1. thermal Ni<sub>2</sub>Al<sub>3</sub> ALD with the Ni(CO)<sub>4</sub>–Al(N(CH<sub>3</sub>)<sub>2</sub>)3–H<sub>2</sub> pulse sequence on the Al-terminated Ni<sub>2</sub>Al<sub>3</sub>(10-11) starting surface, doses: 10 Pa for 2 s then 100 Pa for 10 s then 100 Pa for 10 s, with 5 s purges: a mean-field microkinetic model on RPBE//rev-vdW-DF2 (worse than guessing on published processes) (remark: this model missed its lab check; growth from the precursor alone may be false; the model has no sink for the precursor's carbon, so any that stays limits growth; no growth of Ni2Al3, with solid AlN favoured; that may be false, as this functional puts deposition too far uphill) net GPC (Al, 100 °C) 0.00 atoms/nm², net GPC (Ni, 100 °C) 0.00 atoms/nm²
2. thermal ALD of NiAl on Al-terminated NiAl(100) using Ni(CO)4, AlCl3 and H2 in sequence, doses: 10 Pa for 2 s then 100 Pa for 10 s then 100 Pa for 10 s, with 5 s purges: a mean-field microkinetic model on r2SCAN+rVV10//rev-vdW-DF2 (worse than guessing on published processes) (remark: this model missed its lab check; growth from the precursor alone may be false; the model has no sink for the precursor's carbon, so any that stays limits growth; saturation is unsure, as dense layers rebuild the surface; unlimited, CVD-like growth from an endless supply of gas, off the film's composition, with solid Al2O3 favoured; not yet steady) net GPC (Al, 400 °C) 0.57 atoms/nm², net GPC (Ni, 400 °C) 80 atoms/nm²